## cubic zirconium carbide, +2% [111] uniaxial strain
SG4 results
density of states within about 0.2 eV of the Fermi level: 0.154 states/eV per atom
mean Fermi velocity: 5.323 10⁵ m/s
energy relative to the unstrained cell: 6.013 meV/atom
uniaxial stress, positive in tension: 7.738 GPa

## Ni3Cu in R-3m
PBEsol+DMFT results
largest lasting moment of a d shell in the paramagnet: 0.333 μB
largest instantaneous moment of a d shell: 1.043 μB
mass enhancement of the quasiparticles: 2.231

## Al2 Fe1 Pt1 in P4/mmm
hybrid DFT (HSE06) results
lowest optical phonon at the zone centre (negative if imaginary): 141.4 cm⁻¹

## Cu2 Hf1 Se4 Zn1 in I-4
hybrid DFT (HSE06) results
energy of formation: -0.80 eV per atom

## A15 trichromium silicide, (110) biaxial strain, ε = -3.6%
hybrid DFT (HSE06) results
density of states within about 0.2 eV of the Fermi level: 0.478 states/eV per atom
energy relative to the unstrained cell: 54.83 meV/atom
mean in-plane stress, positive in tension: -23.28 GPa

## BiNbO<sub>4</sub> (bismuth niobate) in Cmc2<sub>1</sub>
DFT (PBEsol) results
lowest optical phonon at the zone centre (negative if imaginary): -86.99 cm⁻¹
mean electronic relative permittivity: 6.606
long-wavelength refractive index (mean over directions): 2.570

## Pt1 S4 Se2 Sn2 in C2/m, (100) biaxial strain, ε = +1%
evGW@r2SCAN results
calculated smallest direct gap: 2.102 eV

## Sr2ZnPBi in P21/m
DFT (r2SCAN) results
mean electron mass: 0.53 electron masses

## HfZrO<sub>4</sub> (HZO) in Pmmn, shear strain of +1.5% between the [010] and [100] directions
hybrid DFT (HSE06) results
calculated band gap: 5.88 eV

## Rh1 Sn2 in I4/mcm
HISS results
calculated band gap: 0.00 eV
observed: band gap 0 eV (C16, a metal, no gap)

## InGaSSe in P3m1
HSE06+D3(BJ) results
calculated smallest direct gap: 1.403 eV

## F1 K1 Rb2 Te1 in P4/mmm
SevenNet-l3i5 (machine-learned potential) results
lowest optical phonon at the zone centre (negative if imaginary): 33.87 cm⁻¹

## Bi1 La1 Ni1 in F-43m, shear strain of +2.4% between the [001] and [110] directions
DFT (LDA) results
remark: without LO-TO splitting
top optical phonon: 150 cm⁻¹

## Hg1 K2 Se4 Si1 in I-42m, -1.2% [001] uniaxial strain
DFT (r2SCAN) results
mean transverse strain: 0.218 %

## Br3 Te1 in Cm, under 2 GPa pressure
HSE06+D3 results
lowest optical phonon at the zone centre (negative if imaginary): 36.42 cm⁻¹

## K1 La1 Po2 in P6<sub>3</sub>/mmc
DFT (PBEsol) results
remark: without LO-TO splitting
top optical phonon: 136 cm⁻¹

## Al2 C1 N2 O2 in P6<sub>3</sub>/mmc
HLE16 results
hole mass (harmonic mean over directions): 1.704 m_e

## MoSi2-type Ti<sub>2</sub>Pd, uniaxial strain ∥ [100]: -2.25%, transverse dimensions constant
DFT (r2SCAN) results
calculated band gap: 0.00 eV

## Cd2 Pb1 S1 Se1 Te1 in I4mm
DFT (r2SCAN) results
energy of formation: -0.56 eV per atom

## GaBNP in P3m1, -3.6% biaxial strain in the (0001) plane, other dimensions held
DFT (PBEsol) results
calculated smallest direct gap: 0.510 eV

## Li1 N1 O1 Zr1 in Pmmn
SevenNet-l3i5+D3(BJ) (machine-learned potential) results
energy of formation: -2.16 eV per atom

## Ca3 Mg1 O1 in Pm-3m
AM05 results
energy of formation: -1.20 eV per atom

## TiNBr in R-3m
PBEsol+DMFT results
largest lasting moment of a d shell in the paramagnet: 0.000 μB
largest instantaneous moment of a d shell: 1.315 μB

## Y2CuZnAs2O2 in P-4m2, +0.8% biaxial strain in the (110) plane
hybrid DFT (HSE06) results
lowest optical phonon at the zone centre (negative if imaginary): 50.95 cm⁻¹